First-principles data

[r2SCAN meta-GGA] α'-Sr2SiO4 (Pnma, orthorhombic): electron mass (along b) = 0.41 m_e, electron mass (along c) = 0.43 m_e, electron mass (along a) = 0.54 m_e
[r²SCAN+rVV10] Fe2FrS3 (Cmcm, orthorhombic): electron mass (along c) = 13 m_e, electron mass (along a) = 18 m_e, electron mass (along b) = 26 m_e